{"formula": "gas-phase dissociative ionization e⁻ + Pd(allyl)(OH) → Pd(OH) + allyl⁺ + 2 e⁻", "xc": "B2GP-PLYP-D3(BJ)//ωB97X-D3(BJ)", "remark": "not checked against measurements", "0 K thermochemical limit for the reaction [eV]": 11.05}